According to CCSD(T)//PBE0-D3(BJ), the gas-phase reaction Al(N(CH3)2)2F → Al(N(CH3)2)F + N(CH3)2 (remark: not checked against measurements) has a ΔrH(298 K) of 385.8 kJ/mol.
At the r2SCAN-D4//PBE0-D3(BJ) level, the gas-phase reaction PH2(iBu) → PH + isobutane (remark: not checked against measurements) shows a ΔH_rxn at 298 K of 182.4 kJ/mol.
At the CCSD(T)//ωB97X-D3(BJ) level, the vapor-phase conversion of Pt(CH3)2 into PtH(CH3)2Cl via HCl oxidative addition (remark: the same calculation in ωB97M-V missed its lab check on transition metals' reaction enthalpies) shows a ΔrH(298 K) of -99.9 kJ/mol.
According to PBE0-D3(BJ), the gas-phase reaction W(NtBu)2H(NMe2) → W(NtBu)2 + HNMe2 (remark: not checked against measurements) has a ΔH_rxn at 298 K of 332.3 kJ/mol and a reaction entropy change at 298 K, 1 bar of 166 J/(mol K).
At the CCSD(T)//PBE0-D3(BJ) level, the gas-phase reaction SiH3(NsBu2) + H2O → SiH3(OH) + HNsBu2 (remark: not checked against measurements) shows a ΔH_rxn at 298 K of -42.9 kJ/mol.
At the r2SCAN-D4//PBE0-D3(BJ) level, the gas-phase reaction IrHF2 → IrF + HF (remark: not checked against measurements; spin-orbit coupling is treated only roughly) shows a ΔH_rxn at 298 K of 238.4 kJ/mol.
According to ωB97M-V//PBE0-D3(BJ), the gas-phase reaction Zr(OEt)4 → ZrH(OEt)3 + MeCHO (remark: not checked against measurements) has a ΔH_rxn at 298 K of 225.9 kJ/mol, a Gibbs free energy of reaction at 298 K and 1 bar of 171 kJ/mol, a Gibbs free energy of reaction at 500 K and 1 bar of 130 kJ/mol and a Gibbs free energy of reaction at 700 K and 1 bar of 89 kJ/mol.
According to r2SCAN-D4//ωB97X-D3(BJ), the gas-phase formation of Hf(CH3O)3(SiH3) and SiH3OCH3 from Hf(CH3O)4 and Si2H6 by silylation (remark: not checked against measurements) has a ΔrH(298 K) of 72.4 kJ/mol.
According to CCSD(T)//PBE0-D3(BJ), the gas-phase reaction Ti(iBu)(OMe)3 → TiH(OMe)3 + Me2C=CH2 (remark: not checked against measurements) has a ΔH_rxn at 298 K of 109.7 kJ/mol.
At the ωB97M-V//PBE0-D3(BJ) in PySCF level, the gas-phase reaction Al(CH3CH(CH2)CH3)Br2 → Al(CH3)Br2 + CH3CHCH2 (remark: not checked against measurements) shows a ΔrH(298 K) of 82.0 kJ/mol.
At the r2SCAN-D4//PBE0-D3(BJ) level, the gas-phase reaction BH2(OtBu) → BH + tBuOH (remark: not checked against measurements; the program warned about an electronic state) shows a ΔH_rxn at 298 K of 514.9 kJ/mol.
At the PBE0-D3(BJ)//ωB97X-D3(BJ) level, the gas-phase reaction HfCl4 + SiF(OSiH3)3 → HfCl3F + SiCl(OSiH3)3 (second reactant: a molecular model of a fluoride; surface modeled: silica) (remark: not checked against measurements) shows a ΔrH(298 K) of 28.2 kJ/mol.
According to PBE0-D3(BJ), the gas-phase reaction TiCp2HMe → TiCp2 + CH4 (remark: not checked against measurements) has a ΔH_rxn at 298 K of -16.6 kJ/mol and a reaction entropy change at 298 K, 1 bar of 156 J/(mol K).
At the ωB97M-V//ωB97X-D3(BJ) level, the gas-phase abstraction Ru(EtCp)(dmpd) + OH → Ru(cyclo[C(CH2CH2)CHCHCHCH])(dmpd) + H2O (dmpd: 2,4-dimethylpentadienyl) (remark: this method missed its lab check on transition metals' reaction enthalpies) shows a ΔrH(298 K) of -19.4 kJ/mol, a ΔGr at 1 bar and 100 °C of -20.0 kJ/mol, a ΔGr at 1 bar and 200 °C of -20.3 kJ/mol, a ΔGr at 1 bar and 300 °C of -20.7 kJ/mol and a ΔGr at 1 bar and 400 °C of -21.1 kJ/mol.
According to ωB97M-V//PBE0-D3(BJ), the gas-phase reaction Hdmpd → CH3C(CH3)CHCCH2 + CH3 (Hdmpd: 2,4-dimethyl-1,3-pentadiene, dmpd: 2,4-dimethylpentadienyl) has a ΔrH(298 K) of 362.6 kJ/mol.
At the r2SCAN-D4//PBE0-D3(BJ) level, the gas-phase reaction Y(OMe)3 + H2O → Y(OH)(OMe)2 + MeOH (remark: not checked against measurements) shows a ΔH_rxn at 298 K of 6.2 kJ/mol.